DFT results

With DFT-PBE, we obtain for CoNiSi2 (001) [P21] (8.8 Å slab) a density of states within about 0.2 eV of the Fermi level of 0.500 states/eV per atom.

With PET-MAD-S 1.6 (machine-learned potential), we obtain for the (001) surface of cubic TiS2 [Fd-3m] (4.9 Å film) a surface energy of 0.44 J/m2.

Calculations on HfTi2Nb3C5N [Cm] with PW91 yield a density of states within about 0.4 eV of the Fermi level of 0.297 states/eV per atom.

With DFT (LDA), we obtain for RhCu (11-20) [P-6m2] (5.3 Å slab) (remark: doubtful) a magnetic moment of 0.28 μB/atom.